Simulation summary

amorphous InGaZnO₄, Zn atom (bonded to 4 O; 2.56 Å from the defect) at an O vacancy holding two H (charge 0; as two H on metals; the missing O was bonded to 3 In and 1 Zn; nearest metals In at 1.8 Å, Zn at 2.0 Å, In at 2.2 Å, In at 2.6 Å and Ga at 3.5 Å); r²SCAN (remark: such values missed their lab check; a learned potential made the glass; includes a lasting rearrangement of the glass); ⁶⁷Zn quadrupolar coupling constant C_Q: 41.0 MHz; electric field gradient asymmetry parameter: 0.77